{"compound": "Na7Be8MnSiO4(AsO4)7", "space_group": "C2", "system": "(011) face", "method": "r²SCAN", "surface energy [J/m2]": 0.73}
{"compound": "Ba4MnRh4Cu", "space_group": "P2/m", "system": "(001) surface", "method": "r²SCAN", "surface energy [J/m2]": 0.21}
{"compound": "Rh2SnAs", "space_group": "Pmn2_1", "system": "(011) face", "method": "r2SCAN+rVV10", "surface energy [J/m2]": 1.62}
{"compound": "Hf32O15N32", "space_group": "P1", "system": "(1-11) face", "method": "r²SCAN", "surface energy [J/m2]": 1.49}
{"compound": "Rh2HfGe", "space_group": "I4/mmm", "system": "(213) face", "method": "r²SCAN", "surface energy [J/m2]": 1.81}
{"compound": "H2Si2C2O", "space_group": "P-3m1", "system": "(0001) face", "method": "r2SCAN+rVV10", "surface energy [J/m2]": 0.15}
{"compound": "ordered Hg0.5Cd0.5Te0.25Se0.75", "space_group": "P-4m2", "system": "(001) face", "method": "r2SCAN+rVV10", "surface energy [J/m2]": 0.25}
{"compound": "NbWB", "space_group": "Fmmm", "system": "(001) face", "method": "r²SCAN", "surface energy [J/m2]": 2.89}
{"compound": "LiBeVO4", "space_group": "I-4", "system": "(112) face", "method": "r²SCAN", "surface energy [J/m2]": 0.73}
{"compound": "HfMoSi", "space_group": "Pnma", "system": "(001) face", "method": "r²SCAN", "surface energy [J/m2]": 2.59}
{"compound": "Ca2NiSi3", "space_group": "Fddd", "system": "(134) face, NSP calculation", "method": "r²SCAN", "surface energy [J/m2]": 1.17}
{"compound": "LaGa6", "space_group": "Cmcm", "system": "(021) surface", "method": "r²SCAN", "surface energy [J/m2]": 0.77}
{"compound": "SiTe2 (silicon ditelluride)", "space_group": "Ibam", "system": "(310) face", "method": "r2SCAN+rVV10", "surface energy [J/m2]": 0.16}
{"compound": "triclinic copper(II) metavanadate", "system": "(010) face", "method": "r2SCAN+U+rVV10", "surface energy [J/m2]": 1.03}
{"compound": "InN (indium mononitride)", "system": "(20-21) face", "method": "r²SCAN", "surface energy [J/m2]": 1.73}
{"compound": "ordered Hf2In0.5Ga0.5N", "space_group": "Pmmn", "system": "(111) face", "method": "r²SCAN", "surface energy [J/m2]": 1.68}
{"compound": "Zr3Te2", "space_group": "I4/mmm", "system": "(001) face", "method": "optB86b-vdW", "surface energy [J/m2]": 0.25}
{"compound": "ZrCu5", "space_group": "F-43m", "system": "(311) face", "method": "r²SCAN", "surface energy [J/m2]": 1.86}
{"compound": "Sc5O7", "space_group": "C2/m", "system": "(001) face", "method": "r2SCAN+rVV10", "surface energy [J/m2]": 1.53}
{"compound": "YNi7O12", "space_group": "Im-3", "system": "(310) face", "method": "r²SCAN", "surface energy [J/m2]": 1.61}
{"compound": "ZnTiN2 (zinc titanium nitride)", "space_group": "P2_1", "system": "(001) face", "method": "r2SCAN+rVV10", "surface energy [J/m2]": 1.78}
{"compound": "ScRe3N6", "space_group": "P6_322", "system": "(10-13) face", "method": "r²SCAN", "remark": "may be polar", "surface energy [J/m2]": 2.10}
{"compound": "BeAl2SnN4", "space_group": "Pc", "system": "(230) face", "method": "r²SCAN", "remark": "may be polar", "surface energy [J/m2]": 2.12}
{"compound": "monoclinic BaBiO3", "space_group": "C2/m", "system": "(100) surface", "method": "r²SCAN", "surface energy [J/m2]": 0.51}